With TASK, we obtain for V_Si near the SiO<sub>2</sub>/Si<sub>0.75</sub>Ge<sub>0.25</sub>(110) interface (Si<sub>0.75</sub>Ge<sub>0.25</sub> pseudomorphic to Si) (8.7 Å into the Si0.75Ge0.25 from interface 1, at a site bonded to 4 Si) (remark: one site in one model; a nearby site is lower; a lower state of another sort isn't counted; the same calculation in HSE06 missed its lab check) a Fermi level position above the Si<sub>0.75</sub>Ge<sub>0.25</sub> VBM where the stable charge state changes between 0 and -1 of 0.38 eV and a Fermi level position above the Si<sub>0.75</sub>Ge<sub>0.25</sub> VBM where the stable charge state changes between -1 and -2 of 0.42 eV.
With r2SCAN, we obtain for N on Si's site near the interface of pseudomorphic Si0.75Ge0.25 on Si(001) (7.9 Å into the Si0.75Ge0.25 from interface 1) (remark: one site in one model; one charge is only metastable; the same calculation in HSE06 missed its lab check) a Fermi level position above the Si<sub>0.75</sub>Ge<sub>0.25</sub> VBM where the stable charge state changes between +1 and 0 of -0.11 eV.
With HISS, we obtain for interstitial Ge near the interface of HfO2/SiO2 on Si0.75Ge0.25(001) strained to Si (2.3 Å into the amorphous SiO2 from interface 4, the lower (001) face of Si0.75Ge0.25 against SiO2, bonded to 3 O at charge +2, bonded to 1 H + 1 O + 1 Si at charge 0) (remark: one site in one model; one charge is only metastable; the defect moves or rebonds away from this site; the same calculation in HSE06 missed its lab check) a Fermi level position above the Si<sub>0.75</sub>Ge<sub>0.25</sub> VBM where the stable charge state changes between +2 and 0 of -0.34 eV and a Fermi level position above the Si<sub>0.75</sub>Ge<sub>0.25</sub> VBM where the stable charge state changes between +1 and 0 of -0.65 eV.